Calculated properties

* initially bare Nb(110), after adsorbing 4.3 H per nm², 0.92 nm² cell: r²SCAN+rVV10 (remark: from a provisional projection) average back-bond ICOHP to Nb before surface modification (bonds that stay intact, surface Nb that receives 1 added H) -2.13 eV, ICOHP_avg,after of retained Nb–Nb back bonds for surface Nb coordinated by 1 added H -2.04 eV